Calculated properties

ZrO₂ with the tetragonal P42/nmc structure, coherent with the (011) plane of the polar phase at +2% biaxial strain, in its own most stable orientation | r2SCAN meta-GGA (remark: the same calculation in r2SCAN+rVV10 missed its lab check) | ΔE vs. polar Pca21 film 37.7 meV per formula unit